Compound	Symmetry	Functional	Magnetization M [μ_B/atom]
LaLuBiO2	P4/mmm	r²SCAN+rVV10	0.00
CrTeI	I41md	r²SCAN+rVV10	1.00
chalcopyrite Sb2SnZn	-	r2SCAN	0.00
Ba2YNbO6	Fm-3m	r²SCAN+rVV10	0.00
Ti3AlH	Pm-3m	r2SCAN	0.00
Cl2HfO5	C222	r2SCAN	0.00
CSnZr2 MAX phase	-	r²SCAN+rVV10	0.00
Cu2RbS4Ta	Pbcm	r2SCAN	0.00
PdPt3S4	Cmmm	r²SCAN+rVV10	0.00
ClNbS	R3m	vdW-DF-cx	0.00
Ca2H6Pd	Fm-3m	r2SCAN	0.00
GaLiO2	Fd-3m	r2SCAN	0.00